HSE06 (partly with r²SCAN force constants) + T-matrix and Boltzmann transport predicts that Zr on B's site in cubic BAs in F-43m (charge +1, Zr relaxed off the site, no free-carrier scattering) (remark: the same calculation in r2SCAN missed its lab check on dopants that give free carriers; rough, as it's largely extrapolated to long waves; from a small supercell, whose images affect the defect strongly) has a lattice thermal conductivity at 300 K (1e21 defects/cm³) of 36.2 W/(m K).
PBEsol (partly with r²SCAN force constants) + T-matrix and Boltzmann transport predicts that F_i in C in #227 (charge state q = 0, spin S = 1/2) (remark: the same calculation in r2SCAN missed its lab check; leaves out scattering by the defect's spin or reorientation; from a small supercell, whose images affect the defect strongly; rough, as an atom is too loosely held to be harmonic) has a lattice thermal conductivity at 300 K (1e17 defects/cm³) of 2310 W/(m K), a lattice thermal conductivity at 300 K (1e18 defects/cm³) of 2240 W/(m K), a lattice thermal conductivity at 300 K (1e19 defects/cm³) of 1820 W/(m K), a lattice thermal conductivity at 300 K (1e20 defects/cm³) of 829 W/(m K) and a lattice thermal conductivity at 300 K (1e21 defects/cm³) of 211 W/(m K).
PBEsol (partly with r²SCAN force constants) + T-matrix and Boltzmann transport gives Cd on Si's site in 3C-SiC in F-43m (charge -2, no free-carrier scattering, 1e20 defects/cm³) (remark: the same calculation in r2SCAN missed its lab check on dopants that give free carriers; the defect's scattering is probably a little low; may not be converged in the phonon mesh; from a small supercell, whose images affect the defect strongly) a lattice thermal conductivity at 300 K (free paths limited by boundaries to 20 nm) of 29.7 W/(m K), a lattice thermal conductivity at 300 K (free paths limited by boundaries to 100 nm) of 64.9 W/(m K) and a lattice thermal conductivity at 300 K (free paths limited by boundaries to 1000 nm) of 102 W/(m K).
PBEsol (partly with r²SCAN force constants) + T-matrix and Boltzmann transport gives B_Sb in zinc blende GaSb in #216 (q = -2, n_def = 1 × 10²⁰ cm⁻³, no scattering by free carriers) (remark: the same calculation in r2SCAN missed its lab check on dopants that give free carriers; the defect's scattering is probably a little low; the host's gap nearly or wholly closes in this functional) a lattice thermal conductivity at 300 K (with only the defect's force-constant change) of 22.2 W/(m K).
PBEsol (partly with r²SCAN force constants) + T-matrix and Boltzmann transport gives In_Ge in argutite (GeO2) (q = -1, defect density 1×10²⁰ cm⁻³, without phonon-carrier scattering, orientational average) (remark: the same calculation in r2SCAN missed its lab check on dopants that give free carriers; the defect's scattering is probably a little low) a lattice thermal conductivity at 300 K (with only the defect's force-constant change) of 38.2 W/(m K).
PBEsol (partly with r²SCAN force constants) + T-matrix and Boltzmann transport gives Ca_Si in zinc blende GeSi (ordered supercell, defect charge -2, Ca displaced from the lattice site after relaxation, excluding scattering by free carriers) (remark: the same calculation in r2SCAN missed its lab check on dopants that give free carriers; from a small supercell, whose images affect the defect strongly; the real, disordered material conducts heat much less well; rough, as an atom is too loosely held to be harmonic) a lattice thermal conductivity at 300 K (1e17 defects/cm³) of 107 W/(m K), a lattice thermal conductivity at 300 K (1e18 defects/cm³) of 98.1 W/(m K), a lattice thermal conductivity at 300 K (1e19 defects/cm³) of 66.8 W/(m K) and a lattice thermal conductivity at 300 K (1e20 defects/cm³) of 29.3 W/(m K).
PBEsol (partly with r²SCAN force constants) + T-matrix and Boltzmann transport predicts that As_Ga in β-Ga2O3 in #12 (neutral defects on octahedrally coordinated Ga sites at 1×10²⁰ cm⁻³, lattice constants a > c > b) (remark: the same calculation in r2SCAN missed its lab check) has a lattice thermal conductivity at 300 K (along a) of 11.7 W/(m K), a lattice thermal conductivity at 300 K (along b) of 19.1 W/(m K) and a lattice thermal conductivity at 300 K (perpendicular to a and b) of 15.4 W/(m K).
PBEsol (partly with r²SCAN force constants) + T-matrix and Boltzmann transport gives the oxygen monovacancy (V_O) in wurtzite ZnO in #186 (q = +2, w/o free-carrier scattering, directional avg.) (remark: the same calculation in r2SCAN missed its lab check on dopants that give free carriers; the defect's scattering is probably a little low; a lower structure may have been missed; this charge state may not be the stable one) a lattice thermal conductivity at 300 K (1e17 defects/cm³) of 46.3 W/(m K), a lattice thermal conductivity at 300 K (1e18 defects/cm³) of 45.6 W/(m K), a lattice thermal conductivity at 300 K (1e19 defects/cm³) of 41.0 W/(m K), a lattice thermal conductivity at 300 K (1e20 defects/cm³) of 26.6 W/(m K) and a lattice thermal conductivity at 300 K (1e21 defects/cm³) of 10.4 W/(m K).
r²SCAN + T-matrix and Boltzmann transport predicts that Ge_Al in wurtzite AlN in #186 (q = -1, defect density 1×10²⁰ cm⁻³, without phonon-carrier scattering, orientational average) (remark: this method missed its lab check on dopants that give free carriers) has a lattice thermal conductivity at 300 K (with only the defect's mass change) of 188 W/(m K).
PBEsol (partly with r²SCAN force constants) + T-matrix and Boltzmann transport gives Si_Al in alpha-Al2O3 (q = +1, w/o free-carrier scattering, directional avg.) (remark: the same calculation in r2SCAN missed its lab check on dopants that give free carriers; the defect's scattering is probably a little low) a lattice thermal conductivity at 300 K (1e17 defects/cm³) of 36.5 W/(m K), a lattice thermal conductivity at 300 K (1e18 defects/cm³) of 36.4 W/(m K), a lattice thermal conductivity at 300 K (1e19 defects/cm³) of 36.3 W/(m K), a lattice thermal conductivity at 300 K (1e20 defects/cm³) of 35.2 W/(m K) and a lattice thermal conductivity at 300 K (1e21 defects/cm³) of 29.4 W/(m K).
r²SCAN + T-matrix and Boltzmann transport predicts that Ni_In in cubic In2O3 (In(S6) site, q = +1, without phonon-carrier scattering, n_def = 1e20 cm⁻³) (remark: this method missed its lab check on dopants that give free carriers; the defect's scattering is probably a little low; the change in the bonds probably reaches beyond the atoms calculated) has a lattice thermal conductivity at 300 K (free paths limited by boundaries to 20 nm) of 3.56 W/(m K), a lattice thermal conductivity at 300 K (free paths limited by boundaries to 100 nm) of 5.92 W/(m K) and a lattice thermal conductivity at 300 K (free paths limited by boundaries to 1000 nm) of 9.96 W/(m K).
r²SCAN + T-matrix and Boltzmann transport predicts that Cu on Ga's site in zinc-blende GaP in F-43m (charge -2, no free-carrier scattering, 1e20 defects/cm³) (remark: this method missed its lab check on dopants that give free carriers; the defect's scattering is probably a little low; the change in the bonds probably reaches beyond the atoms calculated) has a lattice thermal conductivity at 300 K (free paths limited by boundaries to 20 nm) of 7.36 W/(m K), a lattice thermal conductivity at 300 K (free paths limited by boundaries to 100 nm) of 19.3 W/(m K) and a lattice thermal conductivity at 300 K (free paths limited by boundaries to 1000 nm) of 48.1 W/(m K).
r²SCAN + T-matrix and Boltzmann transport gives Al_i in beta-Si3N4 (q = +3, defect density 1×10²⁰ cm⁻³, without phonon-carrier scattering, orientational average) (remark: this method missed its lab check on dopants that give free carriers; the defect's scattering is probably a little low; this method makes the pure crystal's conductivity far too high) a lattice thermal conductivity at 300 K (free paths limited by boundaries to 20 nm) of 20.0 W/(m K), a lattice thermal conductivity at 300 K (free paths limited by boundaries to 100 nm) of 42.4 W/(m K) and a lattice thermal conductivity at 300 K (free paths limited by boundaries to 1000 nm) of 75.9 W/(m K).
HSE06 (partly with r²SCAN force constants) + T-matrix and Boltzmann transport gives F_N in zinc blende BN (electrically neutral) (remark: the same calculation in r2SCAN missed its lab check; from a small supercell, whose images affect the defect strongly; rough, as a distortion around the defect is nearly unstable) a lattice thermal conductivity at 300 K (1e17 defects/cm³) of 900 W/(m K), a lattice thermal conductivity at 300 K (1e18 defects/cm³) of 870 W/(m K), a lattice thermal conductivity at 300 K (1e19 defects/cm³) of 718 W/(m K), a lattice thermal conductivity at 300 K (1e20 defects/cm³) of 339 W/(m K) and a lattice thermal conductivity at 300 K (1e21 defects/cm³) of 93.0 W/(m K).
r²SCAN + T-matrix and Boltzmann transport gives Ce on Mg's site in MgO in Fm-3m (charge +2, no free-carrier scattering, 1e20 defects/cm³) (remark: this method missed its lab check on dopants that give free carriers; the defect's scattering is probably a little low) a lattice thermal conductivity at 300 K (with only the defect's force-constant change) of 40.3 W/(m K).
HSE06 (partly with r²SCAN force constants) + T-matrix and Boltzmann transport gives Mn_In in zinc blende InP (net charge: -1, unpaired electrons: 5, free-carrier scattering omitted) (remark: the same calculation in r2SCAN missed its lab check on dopants that give free carriers; the defect's scattering is probably a little low; leaves out scattering by the defect's spin or reorientation; the change in the bonds probably reaches beyond the atoms calculated) a lattice thermal conductivity at 300 K (1e17 defects/cm³) of 71.6 W/(m K), a lattice thermal conductivity at 300 K (1e18 defects/cm³) of 70.9 W/(m K), a lattice thermal conductivity at 300 K (1e19 defects/cm³) of 64.8 W/(m K), a lattice thermal conductivity at 300 K (1e20 defects/cm³) of 40.4 W/(m K) and a lattice thermal conductivity at 300 K (1e21 defects/cm³) of 16.6 W/(m K).